With rev-vdW-DF2, we obtain for (CH3)2Si[N(CH3)2]2 adsorbed on clean Cu(100) (coverage 0.99 per nm², intact) a minimum N-Cu distance between adsorbate N and surface Cu of 2.30 Å.